Calculated properties

crystal	case	method	remark	0 K thermochemical limit for the reaction [eV]
electron-impact dissociative attachment of RuHF3 gas forming RuHF2 and F⁻	-	r2SCAN-D4//ωB97X-D3(BJ)	not checked against measurements; a ground state's spin is unsure	0.01
InCl2⁻ formation from gaseous InCl2(AsH3) by electron-induced dipolar dissociation with loss of AsH3⁺	-	r2SCAN-D4//ωB97X-D3(BJ)	not checked against measurements	6.89
the gas-phase dissociative ionization e⁻ + RhFCl2 → RhFCl + Cl⁺ + 2 e⁻	-	CCSD(T)//ωB97X-D3(BJ)	not checked against measurements	14.93
F⁻ + CF3CFCF2CF3⁺ (rearranged) ion-pair channel of gas-phase C4F10 under electron impact	parent molecule: decafluorobutane	B2GP-PLYP-D3(BJ)//ωB97X-D3(BJ)	not checked against measurements	10.93
the gas-phase ion-pair formation e⁻ + MoMeCl → MoMe⁺ + Cl⁻ + e⁻	-	ωB97M-V//ωB97X-D3(BJ)	not checked against measurements	7.67
the gas-phase dissociative ionization e⁻ + WCp2H2 → WCpH2 + Cp⁺ + 2 e⁻	-	PBE0-D3(BJ)//ωB97X-D3(BJ)	not checked against measurements; a ground state's spin is unsure	13.68
the gas-phase dissociative ionization e⁻ + NiH → Ni + H⁺ + 2 e⁻	-	r2SCAN-D4//ωB97X-D3(BJ)	not checked against measurements; the double hybrid and the other functionals disagree; an electronic state is unsure	16.41
the gas-phase dissociative ionization e⁻ + C6F12O → CF3CFC(O)CF2CF3⁺ (rearranged) + CF3 + 2 e⁻	parent molecule: perfluoro(2-methyl-3-pentanone)	B2GP-PLYP-D3(BJ)//ωB97X-D3(BJ)	this method's mean absolute error is over its lab check's limit	13.01
gas-phase dissociative ionization e⁻ + GaMe3(SMe2) → GaMe3⁺ + Me2S + 2 e⁻	-	ωB97M-V//ωB97X-D3(BJ)	not checked against measurements	9.11
the gas-phase ion-pair formation e⁻ + Ta(NEtMe)3 → Ta(NEtMe)2⁺ (rearranged) + NEtMe⁻ + e⁻	-	B2GP-PLYP-D3(BJ)//ωB97X-D3(BJ)	not checked against measurements; a ground state's spin is unsure	8.68
gas-phase dissociative electron attachment e⁻ + SiMe2(iBu) → SiMe(iBu) + CH3⁻	-	r2SCAN-D4//ωB97X-D3(BJ)	not checked against measurements	2.91
gas-phase dissociative electron attachment e⁻ + GaCl2(OiPr) → GaCl2 + OiPr⁻	-	B2GP-PLYP-D3(BJ)//ωB97X-D3(BJ)	not checked against measurements	2.06
electron-impact cracking of IrO2Cl gas to IrO2⁺ + Cl + 2e⁻	-	r2SCAN-D4//ωB97X-D3(BJ)	not checked against measurements	14.17
gas-phase dissociative ionization e⁻ + GaMe(Me-amd) → GaMe + Me-amd⁺ (rearranged) + 2 e⁻	Me-amd: N,N'-dimethylacetamidinato	B2GP-PLYP-D3(BJ)//ωB97X-D3(BJ)	not checked against measurements	10.54
gas-phase dissociative electron attachment e⁻ + AlMe(NHtBu) → Al(NHtBu) + CH3⁻	-	PBE0-D3(BJ)//ωB97X-D3(BJ)	not checked against measurements	1.84
electron-impact cracking of YCl3(OH2) gas to YCl2(OH2)⁺ + Cl + 2e⁻	-	CCSD(T)//ωB97X-D3(BJ)	not checked against measurements	11.30